## α-cristobalite SiO2(101) with 4.9 single silanols per nm², band of the skeletal bend at N bonded to two C and Si (mixed with the skeletal bend at Si bonded to two C, N and O; rock of CH3 bonded to C; one mode per cell) at the reacting site after the step O-H* + SiMe3(NEt2) → O-SiMe2(NEt2)* + CH4, 1.6 nm² cell
PBEsol results
remark: such values missed their lab check in r2SCAN+rVV10; the product may have lower forms
harmonic wavenumber: 506 cm-1